Computed values

Calculations on MnP2S6 (R3) with r²SCAN+rVV10 yield a magnetisation of 0.19 T.

Calculations on chromium(III) selenide (Cr₂Se₃) (P1̄, No. 2) with r2SCAN yield a states at the Fermi level of 0.15 per eV per atom.

Calculations on cerium vanadium iodide (CeVI₆) (P3̄1m, No. 162) with r²SCAN+U+rVV10 yield a hole mass (in the ab plane) of 4.7 m_e and a hole mass (along c) of 5.6 m_e.

Calculations on C₁₄H₁₅NO (P1̄, No. 2) with r²SCAN+rVV10 yield a quadrupole coupling size (N) of 4.13 MHz and a highest NQR line (N) of 3.39 MHz.

With r²SCAN+rVV10, we obtain for Ca2CuO2Br2 (I4/mmm) a gap slope with pressure of 3.3 meV/GPa, a calculated gap slope with log volume of -0.09 eV, a calculated least direct gap slope with log volume of 0.37 eV, a log moment slope with log volume of 0.06 and a hydrostatic bulk modulus of 28.4 GPa.

With r²SCAN shifted to the HSE06 gap, we obtain for radium indium ruthenium oxide (Ra₂InRuO₆) (Fm3̄m, No. 225) a direct absorption at 589 nm of 0.00 per μm and an efficiency of an ideal solar cell 0.5 μm thick by direct absorption of 8.5 %.

Calculations on La5Fe2Bi (Fmmm) with r2SCAN yield a formation energy of -0.2 eV per atom.

Calculations on the La-Sc-In compound La₅ScIn₆ (Immm, No. 71) with r2SCAN yield a formation energy of -0.6 eV per atom.

Calculations on copper chromium selenide (CuCr₅Se₈) (F4̄3m, No. 216) with r2SCAN yield a magnetisation of 0.61 T and a spin polarisation at Fermi level of 100 %.

Calculations on the Ba-Rh compound BaRh₃ (R3̄m, No. 166) with r2SCAN yield an interband ε2 (0.5 eV) of 135, an interband ε2 (0.75 eV) of 63, an interband ε2 (1 eV) of 49, an interband ε2 (1.25 eV) of 40, an interband ε2 (1.5 eV) of 31 and an interband ε2 (2 eV) of 22.

Calculations on SrVTeO6 (P312) with r2SCAN yield an electrons per atom (filled shells, V 3d) of 2.9, a band centre from the valence band top (filled shells, V 3d) of -3.73 eV, an electrons per atom (filled shells, Te 5s) of 0.7, a band centre from the valence band top (filled shells, Te 5s) of -10.69 eV, an electrons per atom (filled shells, Te 5p) of 1.2 and a band centre from the valence band top (filled shells, Te 5p) of -6.94 eV.

Calculations on GeInTe₃ (R3̄, No. 148) with GW (G₀W₀@r²SCAN) yield a calculated band gap of 1.2 eV.

With r2SCAN, we obtain for Tl3MnCr2S6 (C2/m) a nearest neighbours (Cr–S) of 2.44 Å, a nearest neighbours (Mn–S) of 2.44 Å and a nearest neighbours (Tl–S) of 3.15 Å.

With r²SCAN+U, we obtain for spinel mercury chromite an elastic constant (C11) of 224 GPa, an elastic constant (C12) of 158 GPa and an elastic constant (C44) of 69.3 GPa.

Calculations on copper uranium oxide (CuU₃O₁₀) (P1̄, No. 2) with r²SCAN shifted to the HSE06 gap yield a refractive index at 589 nm (at 36° from b) of 2.12, a refractive index at 589 nm (at 54° from b) of 2.15 and a refractive index at 589 nm (at 26° from c) of 2.28.

Calculations on ReNCl4 (I4) with r²SCAN+rVV10 yield an energy above hull of 108 meV/atom, a cohesive energy of 3.65 eV/atom, a density of 4.20 g/cm³ and a formation energy with spin-orbit coupling of -0.633 eV/atom.